Computed values

Formula	Space group	Theory	Result
Y4N3	I4/mmm	r²SCAN	interband ε2 (0.5 eV) 16; interband ε2 (0.75 eV) 21; interband ε2 (1 eV) 15; interband ε2 (1.25 eV) 9.5; interband ε2 (1.5 eV) 4.7; interband ε2 (2 eV) 4.9
intermetallic Mg5Pd4Cu	P4/mmm, #123	r²SCAN	interband ε2 (3 eV) 6.4; interband ε2 (5 eV) 3.8